TaRh2 (space group Cmcm) was studied in r2SCAN+SOC, where its calculated band gap Eg equals 0.00 eV.
ZrPS (space group No. 129) was studied in r²SCAN, where its DOS within ~0.2 eV of EF equals 0.299 states/eV per atom.
Within r²SCAN, TaTi₃V₄Si₄ (space group No. 107) is found to have a DOS within ~0.4 eV of EF of 0.477 states/eV per atom.
Within HSE06, a Zn(Al) center in In₂Al₂P₃As (space group No. 42) (1-in-8 replacement) is found to have a calculated largest Eg near the Fermi energy of 1.953 eV and a calculated energy of the lowest unoccupied state relative to the highest occupied state of 0.000 eV.
Within r²SCAN, a neutral Fe vacancy (site 2 of 4) in Mo3RuFe8 (space group P3m1) (36-atom cell) (remark: doubtful) is found to have a mean radial shift ⟨Δr⟩ of the defect's first neighbours (negative if inward) of -0.166 Å and a maximum change in position of a host atom of 0.184 Å.
MgScAu₂Si₂(11-20) surface (space group No. 187) (d_slab = 4.2 Å) was studied in r²SCAN, where its work function φ equals 4.34 eV.
MgCdZn₂O₄ (space group No. 65) was studied in DD-r2SCANH, where its calculated largest Eg near the Fermi energy equals 3.423 eV and its calculated energy of the lowest unoccupied state relative to the highest occupied state equals 3.423 eV.
Y3Pt (space group Pnma) was studied in PBEsol, where its heat of formation equals -0.69 eV atom⁻¹.
Within HSE06, the (11-20) surface of SrAu2AgAl2 (space group P-3m1) (8.8 Å film) is found to have a work function φ of 3.92 eV.
C substituting for N (site 4 of 4) in Ta7NbN4 (space group P3m1) (1 in 16) was studied in r²SCAN, where its DOS within ~0.4 eV of EF equals 0.413 states/eV per atom.
FeCoPt(110) surface (space group No. 107) (d_slab = 7.6 Å) was studied in HSE06 (remark: doubtful: it includes the strain energy of another functional's geometry), where its surface energy per unit area equals 2.12 J m⁻².
Sc₃MnS₄ (space group No. 221) was studied in r²SCAN, where its net magnetization equals 0.53 Bohr magnetons per atom.
RuNi(11-20) surface (space group No. 156) (d_slab = 7.9 Å) was studied in HSE06 (remark: doubtful: it includes the strain energy of another functional's geometry), where its surface energy per unit area equals 2.92 J m⁻².
Within HSE06, Lu substituting for Ir in IrO2 (space group P42/mnm) (1 in 8) is found to have a DOS within ~0.4 eV of EF of 0.354 states/eV per atom.
Within r2SCAN+D4, MgLa₂ (space group No. 63) is found to have a volume per atom of 33.5 Å³ per atom.
Within r2SCAN+D3(BJ), ZnTiO₃(110) surface (space group No. 2) (d_slab = 11.7 Å) is found to have a surface energy per unit area of 1.28 J m⁻².
Within AM05, Mg5RhIn2 (space group Amm2) is found to have a DOS within ~0.4 eV of EF of 0.315 states/eV per atom and a mixing energy relative to Rh₃In and Mg₃In in the P63/mmc structure of -76.78 meV per atom.
Within HSE06, Zr₂AuGe₂(100) surface (space group No. 127) (d_slab = 3.4 Å) is found to have a work function φ of 4.71 eV.
Within PBEsol, ErV₂Ga₄ (space group No. 139) is found to have a DOS within ~0.2 eV of EF of 1.545 states/eV per atom, a DOS spin polarization near EF of -64.16 % and a maximum local spin moment of 2.580 μ_B.
A neutral V(Ni) center in NiAl₄ (space group No. 139) (45-atom host supercell) was studied in r2SCAN+rVV10 (remark: doubtful), where its DOS within ~0.4 eV of EF equals 0.362 states/eV per atom.
Au2Cu4MgZn (space group C222) was studied in r2SCAN+SOC (remark: doubtful: it includes the strain energy of another functional's geometry), where its heat of formation equals -0.17 eV atom⁻¹.
Within r2SCAN+rVV10, TiFe₂Si(110) surface (space group No. 225) (d_slab = 4.0 Å) (remark: doubtful) is found to have a maximum local spin moment of 1.950 μ_B.
A neutral V(Co) center (site 3 of 3) in La₂Co₃NiSi₄ (space group No. 115) (pure-element reservoirs, 30-atom supercell) was studied in BEEF-vdW (remark: doubtful: it includes the strain energy of another functional's geometry), where its formation enthalpy equals 1.58 eV.
Ge substituting for Bi in a sheet of BiSb3S3Te3 (1 in 4) was studied in HSE06 (remark: doubtful: a missing or small moment may come from starting with too little spin, or none), where its work function φ equals 5.34 eV.